When MgHg2MnTe4 (space group P-4m2, no. 115) is calculated with WC (remark: not the ground state), the atomic volume is 33.0 Å³/atom.

When Al3PAs2 (space group I-4m2, no. 119) (biaxial ε∥ = -2%, (001) plane) is calculated with TPSS, the atomic volume is 21.9 Å³/atom.

When In5N3As2 (space group R-3m) is calculated with HISS, the atomic volume is 16.0 Å³/atom.

When LaAu4ZnIn (space group I-4m2, no. 119) is calculated with DFT (LDA), the atomic volume is 18.9 Å³/atom.